Simulation summary

When a Zn atom (neighbours O at 1.93, 1.95, 1.95 and 2.11 Å; nearest metal Zn at 2.75 Å; 3.79 Å from the defect) at an O vacancy (charge +1; the missing O was bonded to 1 Ga and 2 Zn; nearest metals Ga at 1.6 Å, Zn at 1.8 Å, Zn at 2.3 Å, Ga at 3.1 Å and Ga at 3.5 Å) in amorphous GaZnO_x (Ga/Zn = 1/1) is calculated with LAK on r2SCAN geometries (remark: a learned potential made the glass; this form is never the stable one in HSE06), the Ns↑ − Ns↓ in the atom's PAW sphere is -0.001 electrons, the l = 1 projected spin population in the atom's PAW augmentation sphere is -0.001 electrons and the d-projected spin population within the atomic PAW sphere is 0.001 electrons. When B on Ga's site in β-Ga2O3 in C2/m (tetrahedral Ga site, neutral, B relaxed off the site, 1e20 defects/cm³) is calculated with PBEsol (partly with r2SCAN force constants) + T-matrix and Boltzmann transport (remark: the same calculation in r2SCAN missed its lab check; the longest shear waves are probably too slow), the average phonon-defect scattering rate at 1 THz due to force-constant changes only is 0.41 ns⁻¹. We ran ωB97X-D3(BJ) on the gas-phase reaction between TiBr4 and atomic H yielding TiBr3 and HBr by abstraction and found that its bond length r(Ti–Br) (reactant 1, reacting bond) is 2.30 Å, its first-reactant Mayer bond order for the Ti–Br bond that undergoes reaction is 1.24 and its Ti partial charge in the first reactant (Hirshfeld scheme) is 0.30 e. We ran transition-state theory on rev-vdW-DF2//r2SCAN+rVV10 on the reaction N-H* + MoCl5 → N-MoCl4* + HCl at a full inhibitor layer of benzenethiol (bound by PhSH + NH2* → C6H5S* + NH3; 3.4 per nm²), less one molecule per cell, on amorphous Si3N4 with 4.3 NH2 and 4.3 NH per 100 Å² of surface (in-plane cell area 1.16 nm², pressure of the gas 10 Pa) (remark: not checked against measurements; from a constrained structure, not a true saddle; its edge-sharing tetrahedra may be unusually reactive; one patch of a glass that a learned potential made; the slab has a lower form; with estimated vibrations) and found that its log₁₀ of the net reaction rate per surface site (s⁻¹) at 250 °C, side reactions ignored is 3.6, its log₁₀ of the net reaction rate per surface site (s⁻¹) at 400 °C, side reactions ignored is 2.5 and its log₁₀ of the net reaction rate per surface site (s⁻¹) at 550 °C, side reactions ignored is 1.7.